With DFT-HSE06, we obtain for an N vacancy with added H and F near the interface of Si3N4 on Si(001) (in the silicon, 0.1 Å away from interface 1) (remark: one site in one model; not checked against measurements) a passivation reaction energy (negative if exothermic) exchanging atoms with H2 molecules and F2 molecules (Fermi level at mid-gap of Si) of -5.51 eV and a passivation reaction energy (negative if exothermic) from HF (Fermi level at mid-gap of Si) of -2.60 eV.